We ran HSE06 on CsCu2VS4 (cesium copper vanadium sulfide) (#40) and found that its Γ-point frequency of the computational cell's topmost phonon branch is 493.5 1/cm.
We ran HSE06 on BaCuAgO2 (barium copper silver oxide) (#15) and found that its Γ-point frequency of the computational cell's topmost phonon branch is 607.9 1/cm and its energy of mixing ΔE_mix (reference states: BaCu2O2 and BaAg2O2, both in space group I41/amd) is -9.153 meV/atom.
When SrCd3C4N8 (R-3m) is calculated with r²SCAN, the Γ-point frequency of the computational cell's topmost phonon branch is 2085 1/cm and the energy of mixing ΔE_mix (reference states: CdCN2 and SrCN2, both in space group R-3m) is 15.25 meV/atom.
We ran LDA on In2SeBr4 (#139) and found that its Γ-point frequency of the computational cell's topmost phonon branch is 176.8 1/cm.
We ran PBEsol on AgSbSe2S (#36) and found that its Γ-point frequency of the computational cell's topmost phonon branch is 325.9 1/cm.
When MgCd2SeTe2 (#44) is calculated with PBEsol, the Γ-point frequency of the computational cell's topmost phonon branch is 263.0 1/cm.
We ran PBEsol on BaSr2Mn2O8 (barium strontium manganese oxide) (#160) and found that its Γ-point frequency of the computational cell's topmost phonon branch is 868.1 1/cm and its largest local spin magnetic moment μ_spin is 1.440 μB.
We ran r²SCAN on β-HgS (#216) and found that its Γ-point frequency of the computational cell's topmost phonon branch is 269.4 1/cm.
We ran EAM (force field) on the Al-Cu-Ni compound Al6CuNi5 (#71) and found that its Γ-point frequency of the computational cell's topmost phonon branch is 316.1 1/cm and its energy of mixing ΔE_mix (reference states: AlCu and AlNi, both in space group P6/mmm) is 1.050 meV/atom.
When the Al-Pt compound AlPt (#51) is calculated with MACE-MPA-0 (machine-learned potential), the Γ-point frequency of the computational cell's topmost phonon branch is 275.6 1/cm.
We ran r²SCAN on CaFeOS (#36) and found that its Γ-point frequency of the computational cell's topmost phonon branch is 670.8 1/cm and its largest local spin magnetic moment μ_spin is 3.095 μB.
We ran PET-OMAD-S (machine-learned potential) on Sr2WO5 (strontium tungsten oxide) (#15) (-2.4% biaxial strain in the (001) plane) and found that its Γ-point frequency of the computational cell's topmost phonon branch is 850.0 1/cm, its elastic strain energy is 8.712 meV/atom and its average in-plane stress (tensile positive) is -4.256 GPa.